Computed values

crystal & symmetry & system & observed & method & remark & result \\
\hline
TmOCl & R-3m & - & - & DD-r2SCANH & 4f levels left out & excess of the least direct gap over the band gap by DD-r2SCANH 0.42 eV \\
CeRhSi3 & I4mm & - & - & r²SCAN & - & formation energy -0.85 eV per atom \\
CrP2 & C2/m & interstitial He & - & r²SCAN & in a cell of 18 atoms & binding energy of one added He atom -3.55 eV; volume that one added He atom takes up 7.0 Å³ \\
GaAl2N3 & Cm & - & - & HSE06 with spin-orbit coupling where it matters, at 300 K & - & density-of-states mass of the electrons in HSE06 0.28 mₑ \\
V3AlH3 & Pm-3n & - & - & r²SCAN & - & volume 8.9 Å³ per atom \\
W3O8 & Cmmm & neutral O vacancy & - & r²SCAN & - & change of the net moment by a vacancy 0.22 μB \\
calcium metagermanate perovskite & Pnma & - & - & r2SCANh & - & magnetic moment 0.00 μB per atom \\
Y15CrO16(O2)8 & Cm & (010)-oriented surface & - & r²SCAN & - & surface energy 1.29 J/m² \\
tantalum metal & P42/mnm & no spin & Ta (Im-3m): band gap 0 eV (a metal, no gap) & r²SCAN & - & computed band gap 0.00 eV \\
BiSe2 & C2/m & - & - & r2SCAN+rVV10 & - & exfoliation energy 24.4 meV/Å²; exfoliation energy without the dispersion term 9.8 meV/Å² \\
Sr3Ag2Sn3 & Cmcm & (001)-oriented surface & - & r2SCAN+rVV10 & - & surface energy 0.76 J/m² \\
YTi2Ir2 & I4/mmm & (103)-oriented surface & - & r²SCAN & - & surface energy 1.82 J/m² \\
Heusler Pd2HfSn & Fm-3m & - & - & r²SCAN & - & density 12.03 g/cm³; energy above competing phases 59 meV/atom; cohesive energy 5.17 eV/atom; states at Fermi level 0.38 per eV per atom \\
NiAsSe & P213 & - & - & r²SCAN & - & magnetic moment 0.00 μB per atom \\
Ta4Ru & I4/m & - & - & r²SCAN & - & shear modulus 82 GPa; Young's modulus 221 GPa \\
CaSm2FeS5 & I4/mcm & (112)-oriented surface & - & r²SCAN & - & surface energy 0.50 J/m² \\
Zr3Si2 & P4/mbm & (100)-oriented surface & - & r2SCAN+rVV10 & - & surface energy 2.40 J/m² \\
Zr6C5O & C2/m & (131) surface & - & PET-MAD, on structures that it relaxed and DFT didn't & on (131), with the saddle 0.60 eV below the gas & barrier to splitting gaseous H2O by a learned potential, which relaxed the structures 0.00 eV \\
Sr7Mg16CdP16 & P-3m1 & - & - & PBEsol & - & bulk modulus 58 GPa \\
Cd8Zn23PdTe32 & P-42m & - & - & r2SCAN+rVV10 & - & magnetic moment 0.00 μB per atom \\
Ho2HgO4 & C2/m & - & - & r²SCAN & - & density 9.71 g/cm³; energy above competing phases -15 meV/atom \\
ZnSnSbAs & Cc & P on Sn's site & - & a hydrogen-like model (on r2SCAN+rVV10's band mass) & a hydrogen-like estimate & defect's donor level by HSE06, below the conduction-band bottom 0.00 eV; defect's deepest level by HSE06, from the nearer band edge 0.00 eV \\
HfVW & Imma & (121)-oriented surface & - & r²SCAN & - & surface energy 2.68 J/m² \\
Ta4FeSi & P4/mcc & - & - & r²SCAN & - & density 13.99 g/cm³; energy above competing phases 43 meV/atom; cohesive energy 7.17 eV/atom; states at Fermi level 0.69 per eV per atom \\
ordered ZnSn0.5Si0.5P2 & I-4 & (100)-oriented surface & - & r²SCAN & on (100), nearest to Zn & barrier to splitting gaseous H2 in r2SCAN 0.658 eV; transition-state energy for splitting H2 in r2SCAN 0.66 eV \\
BaCa2Pd & Cmcm & - & - & r2SCAN+rVV10 & - & volume 35.4 Å³ per atom \\
Mg3Se2S & Cc & substitutional Ag on the Mg site (Ag_Mg) & - & the study of a defect (r2SCAN+rVV10, against HSE06's band edges, with one trapped carrier's self-interaction removed) & - & defect's formation energy in mid-gap, under the growth that favours it 0.60 eV \\
Y2SnI2 & R-3m & scheme: MBD-FI, parts: layers & - & HSE06 without dispersion (on r2SCAN+rVV10's structures) & - & exfoliation energy in HSE06 without a dispersion term -1.2 meV/Å² \\
Y2CdGe2 & P4/mbm & (211)-oriented surface & - & r²SCAN & - & surface energy 1.12 J/m² \\
β-zirconium monosilicide & Cmcm & (111)-oriented surface & - & RPBE & on (111), O next to Zr, H to Si and Zr & barrier to splitting gaseous H2O in RPBE 0.00 eV; barrier to splitting adsorbed H2O in RPBE 0.56 eV; transition-state energy for splitting H2O in RPBE 0.00 eV; energy of H2O's fragments side by side in RPBE -0.88 eV \\
Er2FeIr3 & P63/mmc & (10-12)-oriented surface & - & r²SCAN & - & surface energy 1.93 J/m² \\
Bi5Os2O12 & C2/m & - & - & r2SCAN+rVV10 & - & largest atomic moment 0.62 μB; magnetisation 0.00 T; lead of parallel spins over the best other order -46 meV per magnetic atom \\